DFT results

Crystal; Space group; Case; Method; Remark; Highest optical phonon frequency at Γ [cm-1]
HfZr2SiO8; No. 121; -; r²SCAN; without LO-TO splitting; 850
Cu7Si; Fm-3m; -0.5% uniaxial strain along [110]; r²SCAN; without LO-TO splitting; 290
Ra2AuInO4; No. 123; +1.5% (110) biaxial strain; PET-MAD-S 1.6 (machine-learned potential); without LO-TO splitting; 569
TaNb4Mo; No. 65; -; GGA-PBEsol; without LO-TO splitting; 236
F; Cmce; -; r2SCAN+D3(BJ); without LO-TO splitting; 1024
FeLa2TiO6; P21/c; -; SevenNet-l3i5 (machine-learned potential); without LO-TO splitting; 639
MgHgS2; No. 8; -; MACE-MPA-0 (machine-learned potential); without LO-TO splitting; 313
Ta3W2V; No. 123; -; r²SCAN; without LO-TO splitting; 237
MgGeBi2; I-42d; -; PET-OMat-S (machine-learned potential); without LO-TO splitting; 218
ScZr3O; Pm-3m; -; GGA-PBEsol; without LO-TO splitting; 471
tin sesquioxide (Sn2O3); No. 148; +2.4% (0001) biaxial strain; DFT-LDA; "doubtful: it relaxed to a cell whose proportions differ from the given one's by over 8%; without LO-TO splitting"; 589
Hf2ZrN; No. 65; uniaxial [010] strain of +2.4%; HSE; without LO-TO splitting; 625
In2SnS; No. 122; -1.5% (001) biaxial strain; DFT-LDA; without LO-TO splitting; 242
WPdNi2; No. 119; -; GGA-PBEsol; without LO-TO splitting; 271
Pt2AgGa; No. 123; -; GGA-PBEsol; without LO-TO splitting; 226
AlScIn2N4; I4/mmm; at 8 GPa; GGA-PBEsol; without LO-TO splitting; 623